DFT results

hexagonal TiMoN2 [P-6m2], pressure: 9 GPa by DFT-PBEsol -> lowest optical phonon frequency at Γ (imaginary shown as negative) 257.8 1/cm
orthorhombic HfSnO4 [Cmmm], same cell size and shape as HfGeO4 by PET-OMAD-S (machine-learned potential) -> lowest optical phonon frequency at Γ (imaginary shown as negative) -162.1 1/cm
Pt6GaPb [P4/mmm] by PET-OMAD-S (machine-learned potential) -> lowest optical phonon frequency at Γ (imaginary shown as negative) 58.04 1/cm
delta′-NbN [P63/mmc], +3% uniaxial strain along [0001], other dimensions held by DFT-PBEsol -> lowest optical phonon frequency at Γ (imaginary shown as negative) 171.5 1/cm
rhombohedral Fe2Co4TlGa [R-3m] by PET-OMat-S (machine-learned potential) -> lowest optical phonon frequency at Γ (imaginary shown as negative) 94.30 1/cm
trigonal strontium cerate (SrCeO3) [P3m1], -1% (0001) biaxial strain by DFT-PBE -> lowest optical phonon frequency at Γ (imaginary shown as negative) 107.7 1/cm, mean electronic dielectric constant ε∞ 5.671, orientationally averaged refractive index in the long-wavelength limit 2.381
tetragonal ordered CuAl0.5Ga0.5S2 [I-4], -2% (001) biaxial strain by DFT-PBE -> lowest optical phonon frequency at Γ (imaginary shown as negative) 80.73 1/cm
2H-WSe2 [P63/mmc], -3% biaxial strain in the (0001) plane by PBE+D3(BJ) -> lowest optical phonon frequency at Γ (imaginary shown as negative) 28.18 1/cm, mean electronic dielectric constant ε∞ 13.25, orientationally averaged refractive index in the long-wavelength limit 3.640; vs measured: unstrained WSe2 (P63/mmc): refractive index = 4.5
tetragonal ordered AlP0.8Sb0.2 [I-4] by DFT-PBEsol -> lowest optical phonon frequency at Γ (imaginary shown as negative) 111.3 1/cm
tetragonal ordered InP0.5As0.5 [P-4m2], [001]–[100] shear strain: +6.75% by DFT-PBE -> lowest optical phonon frequency at Γ (imaginary shown as negative) 57.61 1/cm
rhombohedral NaInS2 [R-3m], same cell size and shape as NaBiS2 by DFT-PBEsol -> lowest optical phonon frequency at Γ (imaginary shown as negative) 85.24 1/cm
monoclinic Hf7NbN8 [C2/m] by SevenNet-l3i5 (machine-learned potential) -> lowest optical phonon frequency at Γ (imaginary shown as negative) 85.09 1/cm
orthorhombic PdNiSi2 [Pmn2_1] by PET-OMat-S (machine-learned potential) -> lowest optical phonon frequency at Γ (imaginary shown as negative) 101.2 1/cm
cubic KCuO [F-43m] by PW91 -> lowest optical phonon frequency at Γ (imaginary shown as negative) -105.6 1/cm
hexagonal ordered AlSe0.5S0.5 [P-6m2] by PBE+D3(BJ) -> lowest optical phonon frequency at Γ (imaginary shown as negative) 25.35 1/cm
Y2Sc3InAs6 [Cm] by PET-OMat-S (machine-learned potential) -> lowest optical phonon frequency at Γ (imaginary shown as negative) 48.89 1/cm
trigonal gadolinium oxyselenide (Gd2O2Se) [P-3m1], uniaxial strain ∥ [0001]: +0.75% by DFT-PBEsol -> lowest optical phonon frequency at Γ (imaginary shown as negative) 102.1 1/cm
vacancy-ordered double perovskite cesium hexaiodostannate by DFT-r2SCAN -> lowest optical phonon frequency at Γ (imaginary shown as negative) 11.99 1/cm
trigonal ordered HgSe0.5Te0.5 [P3m1] by PET-OMat-S (machine-learned potential) -> lowest optical phonon frequency at Γ (imaginary shown as negative) 21.02 1/cm
monoclinic YAlGa2N4 [Cm] by PET-OMAD-S (machine-learned potential) -> lowest optical phonon frequency at Γ (imaginary shown as negative) 107.2 1/cm
hexagonal Mg4PCl5 [P-62m] by DFT-PBE -> lowest optical phonon frequency at Γ (imaginary shown as negative) 70.43 1/cm, mean electronic dielectric constant ε∞ 3.308, orientationally averaged refractive index in the long-wavelength limit 1.819, birefringence n∥ − n⊥ relative to the optic axis 0.086
tetragonal yttrium tantalate (YTaO4) [P-4m2] by DFT-PBE -> lowest optical phonon frequency at Γ (imaginary shown as negative) -170.4 1/cm
monoclinic TlAlH4 [C2/c] by DFT-PBE -> lowest optical phonon frequency at Γ (imaginary shown as negative) 13.25 1/cm
trigonal ordered Hg0.25Mg0.75S0.5Se0.5 [P3m1] by r²SCAN+D3(BJ) -> lowest optical phonon frequency at Γ (imaginary shown as negative) 28.50 1/cm
monoclinic HfPtS2Se2 [Pm], uniaxial strain ∥ [010]: -3% by r²SCAN+rVV10 -> lowest optical phonon frequency at Γ (imaginary shown as negative) 71.90 1/cm
B1 sodium bromide, uniaxial strain ∥ [001]: +3% by r²SCAN+rVV10 (remark: doubtful) -> lowest optical phonon frequency at Γ (imaginary shown as negative) 138.6 1/cm
tetragonal ordered In0.5Ga0.5Te [I4/mcm], +3.6% biaxial strain parallel to (001), zero out-of-plane strain by DFT-r2SCAN -> lowest optical phonon frequency at Γ (imaginary shown as negative) -36.40 1/cm
cubic Ti3In [Pm-3m] by PET-OMat-S (machine-learned potential) -> lowest optical phonon frequency at Γ (imaginary shown as negative) 152.7 1/cm
orthorhombic WGeSi [Fdd2] by MACE-MPA-0 (machine-learned potential) -> lowest optical phonon frequency at Γ (imaginary shown as negative) 100.5 1/cm
rhombohedral Co3Cu3Sn2 [R3m] by PET-OMat-S (machine-learned potential) -> lowest optical phonon frequency at Γ (imaginary shown as negative) 47.80 1/cm
HgZnS2 [P3m1], +1.6% uniaxial strain along [0001], other dimensions held by PW91 -> lowest optical phonon frequency at Γ (imaginary shown as negative) 44.66 1/cm
rhombohedral ordered Mg0.8Zn0.2S0.4Te0.6 [R3m] by PET-OMat-S (machine-learned potential) -> lowest optical phonon frequency at Γ (imaginary shown as negative) 28.23 1/cm